* PdPtSi2 (space group #31): PET-OMAD-S (machine-learned potential) (remark: without LO-TO splitting) ω_max(Γ) 396 cm⁻¹
* Ti8CN3 (space group #65): PET-OMat-S (machine-learned potential) (remark: without LO-TO splitting) ω_max(Γ) 665 cm⁻¹
* CoNiB2 (space group Pmn21): GGA-PBEsol (remark: without LO-TO splitting) ω_max(Γ) 777 cm⁻¹
* InAuNiSn (space group P3m1): PET-OMat-S (machine-learned potential) (remark: without LO-TO splitting) ω_max(Γ) 214 cm⁻¹
* BiSbTe (space group #156): PET-MAD-S 1.6 (machine-learned potential) (remark: without LO-TO splitting) ω_max(Γ) 155 cm⁻¹
* Ag3LiCl4 (space group #12): PET-OMat-S+D3(BJ) (machine-learned potential) (remark: without LO-TO splitting) ω_max(Γ) 234 cm⁻¹
* ScLiTe4 (space group #14): PET-OMAD-S (machine-learned potential) (remark: without LO-TO splitting) ω_max(Γ) 287 cm⁻¹
* ordered Mg0.5Zn0.5Br2 (space group #12): PET-OMAD-S+D3(BJ) (machine-learned potential) (remark: without LO-TO splitting) ω_max(Γ) 288 cm⁻¹
* Mo2W2Nb (space group #8): SevenNet-l3i5 (machine-learned potential) (remark: without LO-TO splitting) ω_max(Γ) 210 cm⁻¹
* AlNi2As (space group #26): GGA-PBEsol (remark: without LO-TO splitting) ω_max(Γ) 359 cm⁻¹
* ordered AlP0.2As0.8 (space group #119): PET-MAD-S 1.6 (machine-learned potential) (remark: without LO-TO splitting) ω_max(Γ) 441 cm⁻¹
* ScYN2 (space group #12): GGA-PBEsol (remark: without LO-TO splitting) ω_max(Γ) 611 cm⁻¹